Calculations on PbTe (110)/SrTiO3 (110) with r²SCAN+rVV10 with HSE06 band edges (remark: this method missed its lab check) yield a conduction-band edge of PbTe above that of SrTiO3 of -0.44 eV.

With r²SCAN+rVV10 with HSE06 band edges, we obtain for CaTiO3 (100)/BiAlO3 (11-20) (remark: this method missed its lab check) a conduction-band edge of CaTiO3 above that of BiAlO3 of -0.17 eV.

Calculations on F-43m SiGe(110) on F-43m AlP(110) with r²SCAN+rVV10 with dielectric-dependent hybrid r²SCAN band edges (remark: not checked against measurements) yield a conduction-band edge of SiGe above that of AlP of 0.16 eV.

Calculations on P63/mmc MoTe2(0001) on Pnma PbCl2(101) with r²SCAN+rVV10 with HSE06 band edges (remark: this method missed its lab check) yield a conduction-band edge of MoTe2 above that of PbCl2 of -0.64 eV.

With r²SCAN+rVV10 with HSE06 band edges, we obtain for PbSe (110)/Ca2SiO4 (100) (remark: this method missed its lab check) a conduction-band edge of PbSe above that of Ca2SiO4 of -2.73 eV.

Calculations on In2S3 (001)/CsPbCl3 (100) with r²SCAN+rVV10 with HSE06 band edges (remark: this method missed its lab check) yield a conduction-band edge of In2S3 above that of CsPbCl3 of -0.36 eV.

With r²SCAN+rVV10 with HSE06 band edges, we obtain for ZnTe (110)/BiInO3 (010) (remark: this method missed its lab check) a conduction-band edge of ZnTe above that of BiInO3 of -0.01 eV.

With r²SCAN+rVV10 with HSE06 band edges, we obtain for Bi2GeTe4 (0001)/Bi2O2Se (103) (remark: this method missed its lab check) a conduction-band edge of Bi2GeTe4 above that of Bi2O2Se of -0.44 eV.

Calculations on rhombohedral GeTe (11-20)/InP (100) with r²SCAN+rVV10 with HSE06 band edges (remark: this method missed its lab check) yield a conduction-band edge of GeTe above that of InP of 0.10 eV.

With r²SCAN+rVV10 with HSE06 band edges, we obtain for Bi2O2Se (103)/AgSbF6 (110) a conduction-band edge of Bi2O2Se above that of AgSbF6 of -0.82 eV.

Calculations on PbTe (110)/trigonal Si3N4 (10-10) with r²SCAN+rVV10 with HSE06 band edges (remark: this method missed its lab check) yield a conduction-band edge of PbTe above that of Si3N4 of -4.10 eV.

Calculations on RuSi (100)/PbBr2 (100) with r²SCAN+rVV10 with HSE06 band edges (remark: this method missed its lab check) yield a conduction-band edge of RuSi above that of PbBr2 of -0.13 eV.

With r²SCAN+rVV10 with HSE06 band edges, we obtain for I4/mmm Rb2CaH4(001) on I4/mmm CaO2(001) (remark: this method missed its lab check) a conduction-band edge of Rb2CaH4 above that of CaO2 of 0.10 eV.

With r²SCAN+rVV10 with HSE06 band edges, we obtain for BiPO4 (0001)/Ge2As2Te5 (0001) (remark: this method missed its lab check) a conduction-band edge of BiPO4 above that of Ge2As2Te5 of 1.67 eV.

With r²SCAN+rVV10 with HSE06 band edges, we obtain for Ba2BiSbO6 (0001)/Sc2O2S (0001) (remark: this method missed its lab check) a conduction-band edge of Ba2BiSbO6 above that of Sc2O2S of -0.07 eV.

Calculations on BiOF (001)/tetragonal BaTiO3 (100) with r²SCAN+rVV10 with HSE06 band edges (remark: this method missed its lab check) yield a conduction-band edge of BiOF above that of BaTiO3 of -0.28 eV.

With r²SCAN+rVV10 with HSE06 band edges, we obtain for TlI (001)/P (010) (remark: this method missed its lab check) a conduction-band edge of TlI above that of P of 0.81 eV.

Calculations on Bi4Si3O12 (100)/SrTe (100) with r²SCAN+rVV10 with HSE06 band edges (remark: this method missed its lab check) yield a conduction-band edge of Bi4Si3O12 above that of SrTe of -0.36 eV.

Calculations on SnO (001)/PbS (100) with r²SCAN+rVV10 with HSE06 band edges (remark: this method missed its lab check) yield a conduction-band edge of SnO above that of PbS of -0.13 eV.

Calculations on Mg4Nb2O9 (0001)/GeSb2Te4 (0001) with r²SCAN+rVV10 with HSE06 band edges (remark: this method missed its lab check) yield a conduction-band edge of Mg4Nb2O9 above that of GeSb2Te4 of 4.16 eV.

Calculations on Al6Ge5 (11-20)/Si (111) with r²SCAN+rVV10 with HSE06 band edges (remark: this method missed its lab check) yield a conduction-band edge of Al6Ge5 above that of Si of -0.04 eV.

Calculations on BiPO4 (0001)/RbLuSe2 (0001) with r²SCAN+rVV10 with HSE06 band edges yield a conduction-band edge of BiPO4 above that of RbLuSe2 of -0.48 eV.

Calculations on Ga2Se3 (010)/PbSe (110) with r²SCAN+rVV10 with HSE06 band edges (remark: this method missed its lab check) yield a conduction-band edge of Ga2Se3 above that of PbSe of 1.68 eV.

Calculations on CeO2 (110)/Bi2In4S9 (001) with r²SCAN+rVV10 with HSE06 band edges (remark: this method missed its lab check) yield a conduction-band edge of CeO2 above that of Bi2In4S9 of -0.39 eV.